First-principles data

Formula & Space group & Functional & net magnetic moment μ [μB per atom] \\
\hline
orthorhombic Co3AlSi5 & No. 44 & DFT-r2SCAN & 0.00 \\
cubic HfTiCoCu & No. 216 & DFT-r2SCAN & 0.02 \\
triclinic TlPbBi2NiNb3O13 & No. 1 & DFT-r2SCAN & 0.00 \\
Ge13Si4 & Fd-3m & DFT-HSE06 & 0.00 \\
tetragonal Na3W2O7 & No. 136 & r2SCAN+rVV10 & 0.00 \\
CuB6TeSe & Aea2 & DFT-r2SCAN & 0.00 \\
PdAu2Be3 & P-3m1 & DFT-r2SCAN & 0.00 \\
tetragonal MgNb2Si2 & No. 127 & DFT-r2SCAN & 0.00 \\